DFT results

NbCs2SeCl5(100) (space group I4mm, tetragonal) (14.6 Å film) was studied in DFT-HSE06, where its conduction band minimum below the vacuum level equals 4.2 eV.
NbScGe(001) (space group P4/nmm, tetragonal) (14.8 Å film) was studied in SCAN+rVV10 (remark: doubtful: it includes the strain energy of another functional's geometry), where its surface formation energy equals 1.3 J m⁻².
Within PBEsol+DMFT, Cu2NiMn(100) (space group I-4m2, tetragonal) (3.6 Å film) is found to have a calculated E_gap of 0.0 eV.
Ag2SrGeS4 (space group Pmn2_1, orthorhombic) was studied in DFT-PBEsol, where its mean atomic volume equals 24 Å³ per atom.
Within DFT (LDA), Sn4In4Cd (space group Cm, monoclinic) (remark: doubtful: it includes the strain energy of another functional's geometry) is found to have a formation energy per atom of 0.0 eV/atom.
Within DFT-PBEsol, SrPbGe (space group Pnma) is found to have a density of states within about 0.4 eV of the Fermi energy of 0.544 states/eV per atom.
Within TM, the (100) surface of CaAu2Si2 (space group I4/mmm) (8.6 Å film) is found to have a density of states within about 0.2 eV of the Fermi energy of 0.329 states/eV per atom.
LaAcS4(010) (space group Cm, monoclinic) (5.2 Å film) was studied in DFT-HSE06, where its surface formation energy equals 0.5 J m⁻².
RuIrO4 (space group I41md) was studied in DFT-PBEsol, where its bulk elastic modulus equals 293 GPa.
A Si substitutional on Al (SiAl) in AlGa4Rh (space group I4/mcm, tetragonal) (1 in 4) was studied in optB88-vdW (remark: doubtful: it includes the strain energy of another functional's geometry), where its substitution energy E_sub equals 0.8 eV.
Within DFT-r2SCAN, the (10-10) surface of PtAu (space group P63/mmc) (14.5 Å film) is found to have an average nearest-neighbor distance ⟨dNN⟩ of 2.766 Å, a separation of the film's two opposite outermost atomic planes of 12.57 Å and a minimum atomic pair distance r_min of 2.739 Å.
PtIr5Sc6(010) (space group Cmmm, orthorhombic) (13.3 Å film) was studied in HISS, where its WF equals 4.0 eV.